compound & space group & method & result \\
\hline
orthorhombic CoPt5 & Cmmm & r2SCAN & imaginary part of the interband dielectric function at 3 eV 13; imaginary part of the interband dielectric function at 5 eV 5.1 \\
rhombohedral Ni3Pt2 & R-3m & r2SCAN & imaginary part of the interband dielectric function at 0.5 eV 88; imaginary part of the interband dielectric function at 0.75 eV 77; imaginary part of the interband dielectric function at 1 eV 48; imaginary part of the interband dielectric function at 1.25 eV 36; imaginary part of the interband dielectric function at 1.5 eV 31; imaginary part of the interband dielectric function at 2 eV 21 \\
C15 PuRh2 & - & r2SCAN & imaginary part of the interband dielectric function at 0.5 eV 105; imaginary part of the interband dielectric function at 0.75 eV 85; imaginary part of the interband dielectric function at 1 eV 58; imaginary part of the interband dielectric function at 1.25 eV 44; imaginary part of the interband dielectric function at 1.5 eV 44; imaginary part of the interband dielectric function at 2 eV 27 \\